We ran HISS on CsKH2S2 [Pm] (remark: doubtful: it includes the strain energy of another functional's geometry) and found that its E_mix (ref. KHS and CsHS, both R3m) is 23.97 meV/atom.